First-principles data

Within r2SCAN, orthorhombic FeNbP [Pnma] is found to have a bulk resistivity at room temperature of 48.0 μΩ-cm.
Within PBEsol, hexagonal Ni16Zr3Y5As12 [P-62m] is found to have a bulk resistivity at room temperature of 190.0 μΩ-cm.
Within r2SCAN, tetragonal Pd2SmGe2 [I4/mmm] is found to have a bulk resistivity at room temperature of 20.0 μΩ-cm.
Within r2SCAN, cubic Cd3Y [Fm-3m] is found to have a bulk resistivity at room temperature of 15.0 μΩ-cm.
Within r2SCAN, orthorhombic Al5Ge [Cmmm] is found to have a bulk resistivity at room temperature of 5.9 μΩ-cm.
Within r2SCAN, orthorhombic Pd3B [Pnma] is found to have a bulk resistivity at room temperature of 15.0 μΩ-cm. In the lab, it shows a resistivity of 10 μΩ cm (293 K).
tetragonal AlGa2Ta [I-4m2] was studied in r2SCAN, where its bulk resistivity at room temperature equals 27.0 μΩ-cm.
orthorhombic CoTmSi2 [Cmcm] was studied in r2SCAN, where its bulk resistivity at room temperature equals 21.0 μΩ-cm.